At the RPBE//rev-vdW-DF2 level, dissociation of adsorbed Ru(cyclo[CCH2CH2CHCHCH2CH2CH])(CH2CHCH2)2 into Ru(CH2CHCH2)2* and cyclo[CCH2CH2CHCHCH2CH2CH]* on Ru(0001) (remark: this method puts whole depositions too far uphill) shows a ΔE_rxn (species adsorbed separately) of -0.51 eV.